{"compound": "amorphous InGaZnO₄", "system": "O atom (bonded to 1 In, 1 Ga and 1 Zn; 3.03 Å from the defect) at interstitial H (charge -1; as H on metal; nearest metals Zn at 1.7 Å, Ga at 1.7 Å, Ga at 3.1 Å, In at 3.4 Å and In at 3.4 Å)", "method": "r2SCAN", "remark": "such values missed their lab check; a learned potential made the glass; usually not the lowest form at this charge; includes a lasting rearrangement of the glass", "¹⁷O C_Q [MHz]": 5.79, "asymmetry ηQ of the quadrupole coupling tensor": 0.17}
{"compound": "undercoordinated Si atom with three C neighbours near the interface of 4H-SiC/SiO₂ on the polar faces of the 4H-SiC", "system": "0.8 Å into the 4H-SiC from interface 1, the Si face, (0001), of 4H-SiC against SiO2, total charge 0, reaction: Si-H + NH3 → Si-NH2 + H2", "method": "RPBE", "remark": "one path at one site in one model; the bonds that change differ from those named; not checked against measurements", "E(initial) w.r.t. isolated passivated site (q = 0) + gas-phase NH₃ [eV]": 1.04, "EFS relative to isolated neutral passivated site + NH₃(g) [eV]": 1.09}